DFT results

Task: estimate the PW6B95-D3(BJ)//ωB97X-D3(BJ) result for the product complex of the gas-phase abstraction MoO2F2 + SiH3 → MoO2F + SiH3F (doublet) (remark: not checked against measurements).
Answer: relative enthalpy ΔH at 298 K (isolated reactants taken as zero) -126.8 kJ/mol

Q: What does ωB97M-V//ωB97X-D3(BJ) give for the initial complex of SiH(CH₃)₃ with AlCl₃ on the gas-phase ligand-exchange pathway to SiHCl(CH₃)₂ + Al(CH₃)Cl₂ (S = 0) (remark: not checked against measurements)?
A: The relative enthalpy ΔH at 298 K (isolated reactants taken as zero) is -58.1 kJ/mol.

Task: estimate the PBE0-D3(BJ)//ωB97X-D3(BJ) result for the product complex of the vapor-phase ligand redistribution MoCl₅ + AlH(CH₃)₂ → MoHCl₄ + Al(CH₃)₂Cl (multiplicity: doublet) (remark: not checked against measurements).
Answer: relative enthalpy ΔH at 298 K (isolated reactants taken as zero) -196.2 kJ/mol

Task: estimate the ωB97M-V//ωB97X-D3(BJ) result for the TiI₄···SiCl₃ pre-reaction complex for gas-phase abstraction leading to TiI₃ + SiCl₃I (multiplicity: doublet) (remark: not checked against measurements).
Answer: relative enthalpy ΔH at 298 K (isolated reactants taken as zero) -34.7 kJ/mol

Q: What does PW6B95-D3(BJ)//ωB97X-D3(BJ) give for a reaction intermediate of PtCl₂(CO)₂(g) + Si₂H₆(g) → Pt(SiH₃)Cl(CO)₂(g) + SiH₃Cl(g) (spin singlet, Pt-Cl retained and Pt-Si formed, other reacting bonds absent) (remark: not checked against measurements)?
A: The relative enthalpy ΔH at 298 K (isolated reactants taken as zero) is -19.3 kJ/mol.

Task: estimate the PBE0-D3(BJ)//ωB97X-D3(BJ) result for the gas-phase adduct of Pt(CH₃)₂ with SiH₂Cl₂ preceding oxidative addition to form PtH(SiHCl₂)(CH₃)₂ (S = 0) (remark: not checked against measurements).
Answer: relative enthalpy ΔH at 298 K (isolated reactants taken as zero) -78.3 kJ/mol

Task: estimate the PBE0-D3(BJ)//ωB97X-D3(BJ) result for the product complex of the vapor-phase ligand redistribution MoOCl₃ + AlH(CH₃)₂ → MoH(O)Cl₂ + Al(CH₃)₂Cl (multiplicity: doublet) (remark: not checked against measurements).
Answer: relative enthalpy ΔH at 298 K (isolated reactants taken as zero) -193.5 kJ/mol

Q: What does PW6B95-D3(BJ)//ωB97X-D3(BJ) give for the gas-phase adduct of IrCl₃ with HCl preceding oxidative addition to form IrHCl₄ (total spin 1) (remark: not checked against measurements; strong spin-orbit coupling is left out)?
A: The relative enthalpy ΔH at 298 K (isolated reactants taken as zero) is -54.6 kJ/mol.

Q: What does PBE0-D3(BJ)//ωB97X-D3(BJ) give for the product complex of the gas-phase ligand exchange Al(CH3CH(CH3)O)(CH3)2 + Zn(C2H5)2 → Al(CH3CH(CH3)O)(C2H5)(CH3) + Zn(C2H5)(CH3) (singlet) (remark: not checked against measurements)?
A: The relative enthalpy ΔH at 298 K (isolated reactants taken as zero) is -89.5 kJ/mol.

Q: What does ωB97M-V//ωB97X-D3(BJ) give for the reactant complex of the gas-phase oxygen transfer RhCl3 + N2O → RhOCl3 + N2 (S = 0) (remark: not checked against measurements; a ground state's spin is unsure)?
A: The relative enthalpy ΔH at 298 K (isolated reactants taken as zero) is -49.7 kJ/mol.

Q: What does r2SCAN-D4//ωB97X-D3(BJ) give for the product complex of the gas-phase protolysis Ni(CH2CHCH2)Cp + HI → NiCpI + CH3CHCH2 (S = 0) (remark: not checked against measurements)?
A: The relative enthalpy ΔH at 298 K (isolated reactants taken as zero) is -125.1 kJ/mol.

Q: What does PBE0-D3(BJ)//ωB97X-D3(BJ) give for the reactant complex of the gas-phase reaction HfCpCl3 + Si(OH)(OSiH3)3 → Hf(OSi(OSiH3)3)Cl3 + CpH (singlet; second reactant: a molecular model of a lone silanol; surface modeled: silica) (remark: not checked against measurements)?
A: The relative enthalpy ΔH at 298 K (isolated reactants taken as zero) is -58.3 kJ/mol.